{"compound": "Ba1 Fe4 Sb12", "space_group": "Im-3", "method": "r2SCAN meta-GGA", "ΔE_f [eV per atom]": -0.12}
{"compound": "Cu2 Hg1 In2", "space_group": "P4/mbm", "method": "r2SCAN meta-GGA", "ΔE_f [eV per atom]": 0.09}
{"compound": "cubic Rb3Bi", "method": "r²SCAN+rVV10", "ΔE_f [eV per atom]": -0.48}
{"compound": "Al3 Ir1", "space_group": "P6_3/mmc", "method": "GGA-PBEsol", "ΔE_f [eV per atom]": -0.65}